First-principles data

GeBiSbTe4 (space group #160), neutral native Sb interstitial, 28-atom supercell, elemental reference states
functional: rev-vdW-DF2
E_form: 2.37 eV

InAlNSb (space group #156), neutral N monovacancy, 36-atom supercell, elemental reference states
functional: r2SCAN
E_form: 0.59 eV

L12 Ni3Pt (space group Pm-3m), neutral C interstitial, 32-atom cell, Pt-rich
functional: r2SCAN
remark: doubtful: it includes the strain energy of another functional's geometry
E_form: 0.71 eV

ordered W0.5Mo0.5S1.75Te0.25 (space group #8), neutral S monovacancy (site 2 of 7), 24-atom supercell, elemental reference states
functional: PBE
remark: doubtful: it includes the strain energy of another functional's geometry
E_form: 3.09 eV

Zr3N4 (space group #220), neutral Zr monovacancy, N-rich limit, 28-atom supercell
functional: r2SCAN
remark: doubtful: it includes the strain energy of another functional's geometry
E_form: 8.17 eV

RuO2 (space group #136), neutral N interstitial defect, Ru-rich limit, 24-atom supercell
functional: PBE
remark: doubtful: it includes the strain energy of another functional's geometry
E_form: 3.89 eV

In4Ga2P3As3 (space group #8), neutral P-on-Ga antisite defect (next to 1 As and 3 P), 36-atom supercell, elemental reference states
functional: PBEsol
E_form: 2.20 eV

W2Mo (space group #164), neutral W-on-Mo antisite defect, Mo-rich limit, 27-atom supercell
functional: PET-OMAD-S (machine-learned potential)
E_form: 0.00 eV

CaZrO3 (space group #156), neutral native O interstitial, (0001) biaxial strain ε = +2% (indexed on the ordered crystal's axes), 30 atoms per cell, elemental reference states
functional: r2SCAN
remark: doubtful: it includes the strain energy of another functional's geometry
E_form: 0.71 eV

In3P2As (space group #21), neutral native In interstitial, 24-atom supercell, elemental reference states
functional: r2SCAN
remark: doubtful: it includes the strain energy of another functional's geometry
E_form: 3.25 eV

GaAl2AsSb2 (space group #1), neutral native Ga interstitial, 24-atom supercell, elemental reference states
functional: MACE-MPA-0 (machine-learned potential)
E_form: 1.28 eV

ordered In0.25Ga0.75Sb0.75As0.25 (space group #38), neutral Cu interstitial defect, 32-atom supercell, elemental reference states
functional: PBE
E_form: 1.07 eV

MgSnO2 (space group #6), neutral Mg monovacancy (site 2 of 3), 24-atom supercell, elemental reference states
functional: r2SCAN
remark: doubtful: it includes the strain energy of another functional's geometry
E_form: 4.68 eV

V2H (space group #141), neutral vanadium monovacancy, H-rich limit, 24-atom supercell
functional: AM05
remark: doubtful: it includes the strain energy of another functional's geometry
E_form: 2.63 eV

GaAl2 (space group #12), neutral Ga-on-Al antisite defect (next to 6 Al and 6 Ga), Ga-rich limit, 36-atom supercell
functional: PBEsol
E_form: 0.04 eV

PdNiSi2 (space group #31), neutral Si-on-Ni antisite defect, 32-atom supercell, elemental reference states
functional: PBE
E_form: 2.49 eV